Computed values

Q: What does r2SCAN meta-GGA give for the Ta5W4Ru(110) surface [P4/mmm] (6.8 Å slab)?
A: The theoretical energy gap is 0.0 eV.

Q: What does r2SCAN meta-GGA give for the FrCdI3(001) surface [C2/m] (6.1 Å slab)?
A: The theoretical energy gap is 3.8 eV.

Task: estimate the rev-vdW-DF2 result for an ultrathin sheet of TaS2H [R3m] (4 monolayers).
Answer: theoretical energy gap 2.0 eV

Task: estimate the HSE06 hybrid DFT result for the (11-20) surface of Sr3Bi2 [P-3m1] (8.4 Å film).
Answer: theoretical energy gap 0.5 eV

Task: estimate the DFT (PBEsol) result for the Pd8AuSn2(001) surface [Immm] (17.9 Å slab).
Answer: theoretical energy gap 0.0 eV

Q: What does DFT-LDA give for the PbSn2S2Se(110) surface [Cmc21] (17.0 Å slab) (remark: doubtful: the cells may differ in a second way, such as a distortion that only some of them made, so their differences needn't come from the stated change)?
A: The theoretical energy gap is 1.0 eV.

Q: What does DFT (PBEsol) give for a (100) film of PtSnSe (about 9 Å thick, with Ge for the outermost Sn) (remark: doubtful: the gap is so narrow that the bands may be crossed or inverted)?
A: The theoretical energy gap is 0.1 eV.

Task: estimate the HISS+SOC result for the (11-20) surface of CdZn4S2Te3 [R3m] (6.2 Å film).
Answer: theoretical energy gap 2.9 eV

Task: estimate the HISS result for the Ta5Pd(110) surface [P4/mmm] (7.0 Å slab).
Answer: theoretical energy gap 0.0 eV

Q: What does HSE06 hybrid DFT give for the Pt2AuCu(11-20) surface [R-3m] (12.4 Å slab)?
A: The theoretical energy gap is 0.0 eV.

Experiment gives bulk Au (Fm-3m) a band gap of 0 eV (a metal, no gap).
Q: What does HSE06 hybrid DFT give for the hcp Au(11-20) surface [P63/mmc] (7.1 Å slab)?
A: The theoretical energy gap is 0.0 eV.

Task: estimate the HSE12s result for the (110) surface of Hf4MoPd3 [P4/mmm] (6.9 Å film).
Answer: theoretical energy gap 0.0 eV

Q: What does HSE06 hybrid DFT give for Cd3Zn2SeTe4 [I-4m2]?
A: The theoretical energy gap is 1.6 eV.

Q: What does TPSS give for Sr2Pd2Si3Ge3 [C2]?
A: The theoretical energy gap is 0.0 eV.

Q: What does r2SCAN meta-GGA give for Y2Ga6As7N [Amm2]?
A: The theoretical energy gap is 0.0 eV.

Q: What does vdW-DF2 give for CsRbCd2SbAs [P1]?
A: The theoretical energy gap is 0.0 eV.

Q: What does HISS give for RuFe2Al3 [P4/mmm]?
A: The theoretical energy gap is 0.0 eV.

Q: What does DFT (PBEsol) give for the VAu3(0001) surface [P63/mmc] (9.2 Å slab) (remark: not the ground state)?
A: The theoretical energy gap is 0.0 eV.

Task: estimate the HISS result for the YbPb(110) surface [P4/mmm] (5.0 Å slab).
Answer: theoretical energy gap 0.0 eV

Q: What does HSEsol give for Sr6TiO8 [Fm-3m]?
A: The theoretical energy gap is 4.6 eV.

Task: estimate the DFT (PBEsol) result for Sc3RhNi2 [P4/mmm].
Answer: theoretical energy gap 0.0 eV

Q: What does HSE06 hybrid DFT give for the Mo3MnGa2C2(11-20) surface [P3m1] (6.0 Å slab)?
A: The theoretical energy gap is 0.0 eV.

Task: estimate the optB88-vdW result for the Ca2YAg(110) surface [P4mm] (7.7 Å slab).
Answer: theoretical energy gap 0.0 eV

Task: estimate the DFT (PBEsol) result for BaCaHgBi2 [Cmc21].
Answer: theoretical energy gap 0.0 eV